{"formula": "B6 Nb5", "sg": "#65", "case": "with the a axis shorter than b", "xc": "r²SCAN", "remark": "not checked against measurements", "square of the intraband plasma energy along the a axis [eV²]": 27.6, "(ħω_p,b)² [eV²]": 25.9, "ħ²ω_p² (Drude, E ∥ c) [eV²]": 22.8}